DFT results

According to SCAN, GePd5RuSi2 (space group Amm2) has an electronic density of states near the Fermi level (within about 0.4 eV) of 0.450 states/eV per atom.
At the EAM (force field) level, Pd7CuAu (space group Cm) shows a bulk elastic modulus of 182 GPa.